Σ37 (610)[001] symmetric tilt grain boundary in rock-salt MgO; r²SCAN; radius of the largest interstitial hole, to the nearest nucleus 3.16 Å